1. atomically smooth, adsorbate-free ScAl(110) with the CsCl structure, primitive surface unit cell: r2SCAN + Boltzmann transport (remark: this method missed its lab check on pure metals; the bare face reconstructs in a wider cell) 1 - p (0 for a specular surface) 0.030, resistivity size-effect coefficient per surface, Δρ × t, thick-film limit, average over current directions 1.13 μΩ cm nm, surface-scattering contribution to the resistivity–thickness product per surface, thick-film limit, current along [001] 0.14 μΩ cm nm, surface-scattering contribution to the resistivity–thickness product per surface, thick-film limit, current along [1-10] 2.11 μΩ cm nm, fraction of drift momentum lost in electron scattering, 1 - p, before relaxation (0 if specular) 0.030, fully diffuse value of one surface's contribution to (ρ − ρ_0)d in a thick film 37.71 μΩ cm nm
2. monoclinic (P21/c) HfO2 where Al and Ge occupy 12.5% and 6.25% of the cation sites and compensating vacancies occupy 3.12% of the O sites, no applied stress, one SQS realization with cell contents Hf26Al4Ge2O62: PBEsol (remark: not checked against measurements) tr(ε_∞)/3 4.70
3. a-TiO2 with a surface OH coverage of 4.1 per nm², reaction O-H* + Hf(NMe2)4 → O-Hf(NMe2)3* + HNMe2 (Hf(NMe2)4 = tetrakis(dimethylamido)hafnium) at a full inhibitor layer of pyridine (bound by pyridine + H* → C5H6N*; 1.4 per nm²), less one molecule per cell,, in-plane cell area 1.46 nm²: rev-vdW-DF2//r2SCAN+rVV10 (remark: not checked against measurements; from a constrained structure, not a true saddle; one patch of a glass that a learned potential made) apparent activation energy relative to the separated reactants -1.82 eV, energy barrier with respect to the adsorbed state -0.03 eV, shift of the transition-state energy by the inhibitor, inhibited less uninhibited surface, each at its best site -0.05 eV
4. reaction Ta(NH3)Cp(CO)* → TaCp(CO)* + NH3* on N-terminated ε-TaN(10-11): optB88-vdW//rev-vdW-DF2 (remark: this method puts whole depositions too far uphill) reaction energy at infinite separation of the adsorbed species -1.08 eV
5. Ti(HCl)(NH)Cl(a) → Ti(NH)Cl(a) + HCl(a), TiN(100), N/Ti termination: r2SCAN+rVV10//rev-vdW-DF2 (remark: the same calculation in rev-vdW-DF2 missed its lab check; freeing the products takes more than this barrier; a reactant or product has no intact minimum) E_a from the adsorbed reactant 0.03 eV
6. a-InZnO (In:Zn = 1:2), O atom (neighbours Zn at 1.91 Å (which has 3 O), Zn at 1.95 Å (4 O), Zn at 2.00 Å (4 O), Zn at 2.07 Å (5 O); 2.73 Å from the defect) at an O vacancy (charge 0; the missing O was bonded to 1 In and 3 Zn; nearest metals In at 1.9 Å, Zn at 2.0 Å, Zn at 2.5 Å, Zn at 2.6 Å and Zn at 3.3 Å): LAK on r2SCAN geometries (remark: such values missed their lab check; a learned potential made the glass; the structure isn't a minimum in HSE06; includes a lasting rearrangement of the glass) oxygen-17 quadrupolar coupling C_Q 3.12 MHz, electric-field-gradient (EFG) asymmetry η 0.18
7. InGaZnO4 in the amorphous state, In atom (neighbours O at 2.05, 2.08, 2.12, 2.13 and 2.45 Å; nearest metal Ga at 3.03 Å; 4.11 Å from the defect) at an O vacancy (charge +1; the missing O was bonded to 1 In and 3 Zn; nearest metals Zn at 2.0 Å, In at 2.1 Å, Zn at 2.2 Å, Zn at 2.5 Å and Zn at 3.4 Å): r2SCAN (remark: a learned potential made the glass; it may ionize in a larger cell; this form is never the stable one in HSE06) s-projected atomic spin population (PAW sphere) 0.004 electrons, p spin population ρ_p inside the atom's PAW sphere 0.001 electrons, net spin of d character in the atom's projector augmented-wave sphere 0.000 electrons
8. β-Si3N4 (space group No. 176), N vacancy complexed with an Al dopant on a Si site, charge -1, spin 1/2, on the N site with 3 Si at a mean 1.73 Å, about Cs symmetry, nucleus: N with 2 Si at 1.70 Å and 1 Al at 1.89 Å, 2.98 Å from the atom with the most spin: HSE06 ¹⁴N HFC principal value A_ii (lowest in magnitude) 9.50 MHz, ¹⁴N principal hyperfine coupling constant (middle by magnitude) 9.58 MHz, largest-magnitude principal value of the ¹⁴N hyperfine tensor 13.3 MHz, core spin-polarisation contribution to the ¹⁴N Fermi contact term -0.93 MHz
9. B-doped 4H-SiC (P6₃mc, 0.781% of C sites substituted, 3.8×10²⁰ cm⁻³), dopants: neutral and periodic, site: quasi-cubic, neighbors: 4 Si, lattice: undoped r2SCAN, site symmetry: 3m, SOC: off: LAK on r2SCAN geometries (remark: not checked against measurements; another form is close in energy, and other methods may prefer it; its carriers are neither clearly free nor bound) magnetic moment per dopant atom 0.60 μ_B, local magnetic moment of B 0.09 μ_B, spin magnetic moment on the atoms coordinating B 0.05 μ_B
10. bare Cu(100), ordered monolayer of the thiol C12H10S (R-SH → RS* + ½ H2, R = biphenyl-4-yl), 5.26 molecules per nm², 2 per cell: optB88-vdW on rev-vdW-DF2 geometries (remark: not checked against measurements; noisy by about 0.05 eV) Φ_bare 4.84 eV
11. intermediate in the gas-phase ligand-exchange reaction MoCl4 + BH3 → MoHCl3 + BH2Cl, total spin 1, having the pre-existing bonds as well as the new ones: ωB97M-V//ωB97X-D3(BJ) (remark: not checked against measurements) H − H(separated reactants) at 298 K -67.7 kJ/mol
12. CCN_ads → C2_ads + N_ads on silicon-terminated NbSi2(10-12): r2SCAN+rVV10//rev-vdW-DF2 (remark: the same calculation in rev-vdW-DF2 missed its lab check; the surface itself rearranges) E_a from the adsorbed reactant 1.17 eV
13. amorphous HfO2 with 6.7 F per nm², C atom (in C2H3O2; bonded to 3 H and C) of reacted acetic acid (split into C2H3O2 (on Hf) and H (on O)), coverage 0.84 per nm²: HSE06 ΔSCF on r2SCAN+rVV10 geometries (remark: its lab check passed, but had no case like this; one small patch, and a learned potential made the glass; the surface is metastable, as it has a lower form; other products may be lower) carbon 1s ionisation energy referred to the adsorbate-free surface's vacuum level after calibration against a single measured line 291.16 eV
14. Zr in place of Hf at the 180° domain wall on (010) in polar orthorhombic (Pca21) HfO2, with the tetragonal pattern reversed and the polar layers in register, which is locally Pbca, at -2% biaxial strain across the polar axis, charge 0, defect at (0, 0, 0) of the non-polar parent's cell, one defect per 52 Å² of wall, wall moving with oxygen crossing the cation plane: HSE06 on r2SCAN+rVV10 geometries (remark: not checked against measurements) domain-wall step barrier through the defect, easier direction 0.829 eV, energy barrier for the DW to step through the point defect, hard direction of motion 0.835 eV, overall energy barrier for the domain wall to pass the defect, easier direction 0.837 eV, ΔE_barrier for the DW to pass the defect, overall, harder direction 0.838 eV, activation energy for motion of an equal area of pristine domain wall 0.831 eV
15. an O vacancy with added NH near the interface of amorphous SiO2 on amorphous InGaZnO4 (model 2), 0.5 Å into the amorphous InGaZnO4 from interface 1: r2SCAN (remark: one site in one model; includes a wider rearrangement of the stack; a lower structure may be missing; not checked against measurements) energy of the passivating reaction with atom exchange against N2 and H2 molecules (negative when exothermic), Fermi level mid-gap in amorphous InGaZnO4 -0.05 eV, ΔE for passivation by NH3 with H2 released, negative if exothermic, E_F at mid-gap of a-InGaZnO4 0.94 eV
16. hydrogen-covered silicon (001)-2×1 surface containing nonrebonded SB steps, reaction BCl3(g) + H* → BCl2* + HCl(g) (exchange with a surface group; the two bonds swap partners) at a surface Si atom at a step's edge, in-plane supercell area 4.73 nm²: transition-state theory on rev-vdW-DF2//r2SCAN+rVV10 (remark: not checked against measurements) log rate (base 10, s⁻¹ per free site) with the gas at 1 Torr as the initial state, at 400 °C -10.2, log rate (base 10, s⁻¹ per free site) with the gas at 1 Torr as the initial state, at 600 °C -7.3, log rate (base 10, s⁻¹ per free site) with the gas at 1 Torr as the initial state, at 800 °C -5.5, log rate (base 10, s⁻¹ per free site) with the gas at 1 Torr as the initial state, at 1000 °C -4.2, log k (base 10, s⁻¹) referenced to the adsorbed state, T = 400 °C -1.7, log k (base 10, s⁻¹) referenced to the adsorbed state, T = 600 °C 1.5
17. amorphous In-Ga-Zn oxide (In:Ga:Zn = 4:1:1), O atom (bonded to 3 In and 1 Zn; 3.47 Å from the defect) at an O vacancy (charge +2; the missing O was bonded to 3 In and 1 Zn; nearest metals In at 2.4 Å, In at 2.4 Å, In at 2.5 Å, Zn at 2.5 Å and Zn at 3.2 Å): r2SCAN (remark: such values missed their lab check; a learned potential made the glass) oxygen-17 quadrupolar coupling C_Q -1.63 MHz, electric-field-gradient (EFG) asymmetry η 0.69
18. w-InN, interstitial H atom: DD-RSH-CAM (remark: this method missed its lab check) maximum stable charge state 1 e, lowest charge state that is stable 0.00 e
19. a-InZnO (In:Zn = 1:3), Zn atom (bonded to 4 O; 3.07 Å from the defect) at an O vacancy holding one H (charge -1; as H on metal; the missing O was bonded to 3 In and 1 Zn; nearest metals In at 1.7 Å, Zn at 2.0 Å, Zn at 2.2 Å, Zn at 2.7 Å and Zn at 3.0 Å): HSE06 on r2SCAN geometries (remark: such values missed their lab check; a learned potential made the glass; it may ionize in a larger cell; metals trap two of the electrons, and in HSE06 such forms are almost never as stable as charge +1) ⁶⁷Zn quadrupolar coupling constant C_Q 12.2 MHz
20. gas-phase dissociative electron attachment e⁻ + ZrCp(OH)3 → ZrCp(OH)2 + OH⁻: PBE0-D3(BJ)//ωB97X-D3(BJ) (remark: not checked against measurements) 0 K thermochemical threshold energy 3.31 eV
21. Si(NH2)3-NHSiH3 + HCl reaction in water (Si–N bond breaking, silicon nitride cluster model), microsolvated by 3 additional H2O, c(preassociated etchant) = 1 mol/L, associative path: B3LYP-D4/C-PCM (remark: this method missed its lab check; probably overstates the barrier, as another protonated group would leave first; ωB97M-V's Si-N barriers are far below those from measured etch rates) free-energy increase ΔG at 25 °C between the two states identified by ωB97M-V as setting the barrier 119.7 kJ/mol
22. Ti(CH3C(CH2)CH3)(CH3)Cl2 adsorbed on Al-terminated γ-TiAl(110): r2SCAN+rVV10//rev-vdW-DF2 (remark: the same calculation in rev-vdW-DF2 missed its lab check; some starts fell apart, so it may be short-lived; the slab's lower magnetic state isn't used) formation energy referenced to solid Ti and gas-phase CH4, HCl and H2 -0.62 eV
23. polar o-phase (Pca21) Hf0.5Zr0.5O2 (001) film with 4 layers of metal ions and vacuum on both sides, polarization along c, alternating Hf and Zr planes, 1 F⁻ adsorbed on the positive surface and as many O replaced by F on the negative surface per 26 Å² cell: LDA on r2SCAN+rVV10 geometries (remark: not checked against measurements; rough, as the bare film leaves this phase) energy change relative to the clean slab per surface charge pair added, with HF uptake and H2O release (negative if favourable) -2.004 eV
24. B3 AlSb, B dopant on a Sb site, -2 charge state, 1 × 10²⁰ defects per cm³, excluding phonon scattering by free carriers: HSE06 (partly with r2SCAN force constants) + T-matrix and Boltzmann transport (remark: the same calculation in r2SCAN missed its lab check on dopants that give free carriers; the defect's scattering is probably a little low) average phonon-defect scattering rate at 0.5 THz 0.059 ns⁻¹, average phonon-defect scattering rate at 1 THz 1.1 ns⁻¹, average phonon-defect scattering rate at 1.5 THz 7.4 ns⁻¹, average phonon-defect scattering rate at 2 THz 36 ns⁻¹, average phonon-defect scattering rate at 3 THz 110 ns⁻¹
25. (111)-oriented CuO with a clean surface, reaction Cu* + WF6(g) → [1 W in Cu's place, with 4 F adsorbed]* + CuF2(g) at a top Cu atom (originally bonded to 3 O), 1.39 nm² slab cell: HSE06-D3(BJ)//r2SCAN+rVV10 (remark: not checked against measurements; r2SCAN+rVV10 distorts this crystal's cell) energy of reaction for the conversion -0.44 eV
26. the Al adatom on Al/Hf-terminated CrB-type HfAl(001), ideal cut: r2SCAN (remark: not checked against measurements; uses lower magnetic states in which it wasn't relaxed; this ideal face wouldn't be stable in equilibrium) Vineyard pre-exponential factor of the jump rate along [100] 12 THz, magnitude of the imaginary frequency at the saddle point, along [100] 2.8 THz
27. cyclo[CCH(O)CHCHCHCH2]* + * → cyclo[CCH(O)CHCHCHCH]* + H* over Rh(211): optB88-vdW//rev-vdW-DF2 (remark: not checked against measurements) reaction energy at infinite separation of the adsorbed species -0.24 eV
28. bare Ru(0001) slab, bis(acetylacetonato)dicarbonylruthenium adsorbed on a full inhibitor layer of (dimethylamino)trimethylsilane (bound by SiMe3(NMe2) → SiC5H14N* + ½ H2; 1.9 per nm²), less one molecule per cell,, cell footprint 1.57 nm², gas pressure set to 10 Pa: transition-state theory on rev-vdW-DF2//r2SCAN+rVV10 (remark: not checked against measurements; with estimated vibrations) log10 of the equilibrium fractional coverage by the intact molecule at 250 °C, ignoring reactions 0.0
29. the gas-phase reaction Hf(SH)4 → Hf(SH)3 + SH: a collision-limit estimate on PBE0-D3(BJ) (remark: not checked against measurements) upper-bound log10 k(p→∞) at 200 °C, with k in s⁻¹ -25.1, upper-bound log10 k(p→∞) at 300 °C, with k in s⁻¹ -17.5, upper-bound log10 k(p→∞) at 400 °C, with k in s⁻¹ -12.1
30. thermal ALD cycle ScBr3 → purge → AlI3 → purge → H2 → purge for Al3Sc on the Al/Sc-terminated (111) surface of Al3Sc, doses: 10 Pa for 2 s then 100 Pa for 10 s then 100 Pa for 10 s, with 5 s purges: a mean-field microkinetic model on optB88-vdW//rev-vdW-DF2 (worse than guessing on published processes) (remark: this model missed its lab check; no growth of Al3Sc, with solid ScI3 favoured; that may be false, as this functional puts deposition too far uphill) net Al atom uptake per ALD cycle at 100 °C 0.00 atoms/nm², net Sc atom uptake per ALD cycle at 100 °C 0.00 atoms/nm²
31. SiIN(CH3)2(ads) → N(CH3)2(ads) + SiI(ads) on TiSi(210) (Si termination, cell axes b < c < a): RPBE//rev-vdW-DF2 E_a from the adsorbed reactant 0.80 eV
32. NiSi (space group Pnma), Hf on Ni's site: r2SCAN (remark: not checked against measurements) relative formation energy of Hf (most stable site = 0) under extreme Ni-rich conditions, at which a native defect forms at no energy cost 2.90 eV, relative formation energy of Hf (most stable site = 0) under extreme Si-rich conditions, at which a native defect forms at no energy cost 0.00 eV, defect formation energy relative to the lowest-energy Hf site, with chemical potentials halfway between their extremes 0.79 eV